First-principles data

Formula, Space group, System, Method, Remark, Result
Ca4NiSe6, R-3c, -, PET-OMAD-S (machine-learned potential), -, elastic modulus C44 17.26 GPa; ν (Hill average) 0.289; polycrystalline longitudinal sound velocity 3.730 km s⁻¹; transverse elastic wave velocity in the polycrystal 2.032 km s⁻¹; Debye temperature (elastic) 237.4 K
CaLi, Pm-3m, -, DFT-PBEsol, -, elastic modulus C44 12.48 GPa; ν (Hill average) 0.263; polycrystalline longitudinal sound velocity 4.832 km s⁻¹; transverse elastic wave velocity in the polycrystal 2.742 km s⁻¹; Debye temperature (elastic) 290.2 K
Mn2Zr2CSi2, I4/mmm, -, SevenNet-l3i5 (machine-learned potential), -, elastic modulus C44 34.97 GPa; ν (Hill average) 0.344; polycrystalline longitudinal sound velocity 5.870 km s⁻¹; transverse elastic wave velocity in the polycrystal 2.860 km s⁻¹; Debye temperature (elastic) 394.2 K
CaIn2As, P4/mmm, -, PET-MAD-S 1.6 (machine-learned potential), -, elastic modulus C44 11.51 GPa; ν (Hill average) 0.338; polycrystalline longitudinal sound velocity 3.243 km s⁻¹; transverse elastic wave velocity in the polycrystal 1.606 km s⁻¹; Debye temperature (elastic) 184.8 K
Ti2TaMo, P4/mmm, -, EAM (force field), -, elastic modulus C44 95.21 GPa; ν (Hill average) 0.320; polycrystalline longitudinal sound velocity 5.238 km s⁻¹; transverse elastic wave velocity in the polycrystal 2.695 km s⁻¹; Debye temperature (elastic) 349.2 K
Mg4Pd3Cd, R-3m, -, PET-MAD-S 1.6 (machine-learned potential), -, elastic modulus C44 25.20 GPa; ν (Hill average) 0.347; polycrystalline longitudinal sound velocity 4.272 km s⁻¹; transverse elastic wave velocity in the polycrystal 2.066 km s⁻¹; Debye temperature (elastic) 270.4 K
TiPd, P4/nmm, on the lattice of TiAg, PET-MAD-S 1.6 (machine-learned potential), -, elastic modulus C44 36.05 GPa; ν (Hill average) 0.325; polycrystalline longitudinal sound velocity 3.990 km s⁻¹; transverse elastic wave velocity in the polycrystal 2.032 km s⁻¹; Debye temperature (elastic) 262.5 K
K2MnBr4, I4/mmm, on the lattice of Rb2MnBr4, DFT-PBEsol, -, elastic modulus C44 5.68 GPa; largest atomic spin magnetic moment 4.491 μB; ν (Hill average) 0.272; polycrystalline longitudinal sound velocity 2.739 km s⁻¹; transverse elastic wave velocity in the polycrystal 1.532 km s⁻¹; Debye temperature (elastic) 157.8 K
Co2Cu4Al, R3m, -, PET-OMat-S (machine-learned potential), -, elastic modulus C44 51.50 GPa; ν (Hill average) 0.323; polycrystalline longitudinal sound velocity 5.237 km s⁻¹; transverse elastic wave velocity in the polycrystal 2.676 km s⁻¹; Debye temperature (elastic) 390.7 K
InAl5As3Sb3, P3m1, -, MACE-MPA-0 (machine-learned potential), -, elastic modulus C44 22.60 GPa; ν (Hill average) 0.303; empirically estimated Vickers hardness 3.886 GPa; polycrystalline longitudinal sound velocity 4.641 km s⁻¹; transverse elastic wave velocity in the polycrystal 2.468 km s⁻¹; Debye temperature (elastic) 272.0 K
Zr3PdNiCuAl3, P-6, -, EAM (force field), doubtful: it relaxed to a cell whose proportions differ from the given one's by over 8%, elastic modulus C44 42.97 GPa; ν (Hill average) 0.415; polycrystalline longitudinal sound velocity 4.856 km s⁻¹; transverse elastic wave velocity in the polycrystal 1.852 km s⁻¹; Debye temperature (elastic) 242.0 K
LiCd2GaS4, I-4, -, MACE-MPA-0 (machine-learned potential), -, elastic modulus C44 28.60 GPa; ν (Hill average) 0.305; polycrystalline longitudinal sound velocity 4.406 km s⁻¹; transverse elastic wave velocity in the polycrystal 2.332 km s⁻¹; Debye temperature (elastic) 272.3 K
Ta3Tl2S6, R32, -, PET-MAD-S 1.6 (machine-learned potential), -, elastic modulus C44 14.80 GPa; ν (Hill average) 0.275; polycrystalline longitudinal sound velocity 3.509 km s⁻¹; transverse elastic wave velocity in the polycrystal 1.953 km s⁻¹; Debye temperature (elastic) 231.0 K
La2CoPtC, P4/mmm, on the lattice of La2CoAuC, DFT-HSE06, doubtful, elastic modulus C44 15.29 GPa; ν (Hill average) 0.289; polycrystalline longitudinal sound velocity 3.307 km s⁻¹; transverse elastic wave velocity in the polycrystal 1.800 km s⁻¹; Debye temperature (elastic) 217.3 K
Ge5SSe3Te, R3m, -, SevenNet-l3i5 (machine-learned potential), doubtful: it relaxed to a cell whose proportions differ from the given one's by over 8%, elastic modulus C44 10.91 GPa; ν (Hill average) 0.311; polycrystalline longitudinal sound velocity 2.970 km s⁻¹; transverse elastic wave velocity in the polycrystal 1.555 km s⁻¹; Debye temperature (elastic) 178.4 K
MnLi2SiTe4, I-42m, -, DFT-PBEsol, -, elastic modulus C44 7.89 GPa; largest atomic spin magnetic moment 4.040 μB; ν (Hill average) 0.362; polycrystalline longitudinal sound velocity 3.151 km s⁻¹; transverse elastic wave velocity in the polycrystal 1.463 km s⁻¹; Debye temperature (elastic) 160.0 K
Hf6Ga2Si, P4/mmm, -, MACE-MPA-0 (machine-learned potential), -, elastic modulus C44 13.54 GPa; ν (Hill average) 0.400; polycrystalline longitudinal sound velocity 3.534 km s⁻¹; transverse elastic wave velocity in the polycrystal 1.443 km s⁻¹; Debye temperature (elastic) 175.5 K
Ag5Si, P-62m, -, MACE-MPA-0 (machine-learned potential), -, elastic modulus C44 19.23 GPa; ν (Hill average) 0.395; polycrystalline longitudinal sound velocity 3.442 km s⁻¹; transverse elastic wave velocity in the polycrystal 1.433 km s⁻¹; Debye temperature (elastic) 186.2 K
CsKH2Cl4, I422, -, PET-MAD-S 1.6 (machine-learned potential), -, elastic modulus C44 5.44 GPa; ν (Hill average) 0.346
SrNiSn2Ge, I4mm, -, PET-OMat-S (machine-learned potential), -, elastic modulus C44 26.27 GPa; ν (Hill average) 0.310; polycrystalline longitudinal sound velocity 3.829 km s⁻¹; transverse elastic wave velocity in the polycrystal 2.009 km s⁻¹; Debye temperature (elastic) 234.6 K
KZrS2, R-3m, -, PET-OMAD-S (machine-learned potential), -, elastic modulus C44 40.08 GPa; ν (Hill average) 0.256; polycrystalline longitudinal sound velocity 5.391 km s⁻¹; transverse elastic wave velocity in the polycrystal 3.087 km s⁻¹; Debye temperature (elastic) 366.2 K
Pd6AuCu, P4/mmm, -, PET-MAD-S 1.6 (machine-learned potential), -, elastic modulus C44 60.52 GPa; ν (Hill average) 0.377; polycrystalline longitudinal sound velocity 4.177 km s⁻¹; transverse elastic wave velocity in the polycrystal 1.859 km s⁻¹; Debye temperature (elastic) 253.8 K
Ge2MgS2Te, P-3m1, -, MACE-MPA-0 (machine-learned potential), -, elastic modulus C44 38.80 GPa; ν (Hill average) 0.296; polycrystalline longitudinal sound velocity 4.730 km s⁻¹; transverse elastic wave velocity in the polycrystal 2.545 km s⁻¹; Debye temperature (elastic) 301.2 K
YAuAg, I4mm, -, MACE-MPA-0 (machine-learned potential), -, elastic modulus C44 29.92 GPa; ν (Hill average) 0.321; polycrystalline longitudinal sound velocity 3.598 km s⁻¹; transverse elastic wave velocity in the polycrystal 1.849 km s⁻¹; Debye temperature (elastic) 221.6 K
SrPdPO6, P312, -, DFT-HSE06, -, elastic modulus C44 42.70 GPa; ν (Hill average) 0.306; polycrystalline longitudinal sound velocity 6.451 km s⁻¹; transverse elastic wave velocity in the polycrystal 3.409 km s⁻¹; Debye temperature (elastic) 491.3 K
BiVF6, R-3, -, SevenNet-l3i5 (machine-learned potential), -, elastic modulus C44 9.79 GPa; ν (Hill average) -0.012; polycrystalline longitudinal sound velocity 2.126 km s⁻¹; transverse elastic wave velocity in the polycrystal 1.512 km s⁻¹; Debye temperature (elastic) 187.6 K
SrGa2As2, P63/mmc, -, PET-OMat-S (machine-learned potential), -, elastic modulus C44 37.52 GPa; ν (Hill average) 0.206; polycrystalline longitudinal sound velocity 4.409 km s⁻¹; transverse elastic wave velocity in the polycrystal 2.684 km s⁻¹; Debye temperature (elastic) 300.9 K
Co3Ni2Cu, P3m1, -, PET-OMat-S (machine-learned potential), -, elastic modulus C44 65.13 GPa; ν (Hill average) 0.301; polycrystalline longitudinal sound velocity 5.657 km s⁻¹; transverse elastic wave velocity in the polycrystal 3.019 km s⁻¹; Debye temperature (elastic) 452.0 K
Ta6HgAu, P4/mmm, -, PET-OMAD-S (machine-learned potential), -, elastic modulus C44 87.11 GPa; ν (Hill average) 0.354
Ti2TaMoCu2, P4mm, -, PET-OMat-S (machine-learned potential), -, elastic modulus C44 45.49 GPa; ν (Hill average) 0.338; polycrystalline longitudinal sound velocity 4.985 km s⁻¹; transverse elastic wave velocity in the polycrystal 2.465 km s⁻¹; Debye temperature (elastic) 332.7 K
Zr2VMnGe2, P-4m2, -, DFT-PBEsol, doubtful, elastic modulus C44 77.56 GPa; ν (Hill average) 0.289
COS, R3m, -, MACE-MPA-0+D3(BJ) (machine-learned potential), -, elastic modulus C44 1.93 GPa; ν (Hill average) 0.336